formula, case, theory, remark, thermochemical reaction threshold ΔE(0 K) [eV]
gas-phase ion-pair formation e⁻ + OsMe → Os⁺ + CH3⁻ + e⁻, -, B2GP-PLYP-D3(BJ)//ωB97X-D3(BJ), not checked against measurements, 10.93
"dissociative electron ionisation of an isolated Si₂Br₆ molecule giving neutral SiBr₃SiBr₂, Br⁺ and 2 outgoing electrons", parent molecule: hexabromodisilane, ωB97M-V//ωB97X-D3(BJ), not checked against measurements, 15.46
dissociative attachment process e + SiHBrI → H + SiBrI⁻ in the gas phase, -, B2GP-PLYP-D3(BJ)//ωB97X-D3(BJ), not checked against measurements, 0.45
neutral loss of NH₂ on electron ionization of gaseous WCl₂(NH₂) (products: WCl₂⁺ + NH₂ + 2 e⁻), -, ωB97M-V//ωB97X-D3(BJ), not checked against measurements, 12.32
reaction GaCl(NH₂)(g) + e⁻ → GaCl⁻(g) + NH₂(g), -, PBE0-D3(BJ)//ωB97X-D3(BJ), not checked against measurements, 1.09
gas-phase dissociative ionization e⁻ + MoMeCl5 → MoMeCl4 + Cl⁺ + 2 e⁻, -, PBE0-D3(BJ)//ωB97X-D3(BJ), not checked against measurements, 14.26
ion-pair production in the gas phase (e + MoClBr₄ → MoBr₄⁺ + Cl⁻ + e), -, r2SCAN-D4//ωB97X-D3(BJ), not checked against measurements, 6.66
gas-phase dissociative ionization e⁻ + Hf(MeCp)2Me → Hf(MeCp)2 + CH3⁺ + 2 e⁻, -, ωB97M-V//ωB97X-D3(BJ), not checked against measurements; a ground state's spin is unsure, 13.10